DFT results

PBEsol on r2SCAN geometries predicts that the point defect Mn_Nb in niobium carbide [Fm-3m, #225] has a magnetic moment on the Mn atom of 2.37 Bohr magnetons.